Calculated properties

At the TASK level, V_O near the interface of orthorhombic HfO2 with its (100) face on amorphous SiO2 (layer: amorphous SiO2, distance from interface 2: 2.1 Å, bonded atoms: 2 Si) (remark: one site in one model; not converged with the cell's size; the same calculation in HSE06 missed its lab check) shows a defect charge transition energy (+2/0) above the valence band edge of orthorhombic HfO2 of 0.97 eV.